Calculated properties

| Compound | Case | Method | Mean Bader charge of the O bonded to it (before the kick) [e] |
|---|---|---|---|
| rearranged form of bare monoclinic HfO2(001), then modified (O replaced by 2 F: 0.9 per nm²) | recoil ejection of HfF from the surface, kick along the outward normal to the group HfF as a whole with ligands that it shared with its neighbours, which has 6 Hf-O and 1 F-Hf bonds to the surface and whose Hf lies 1.42 Å below the highest atom, 1.06 nm² cell at 0 K | DFT (r2SCAN) | -1.28 |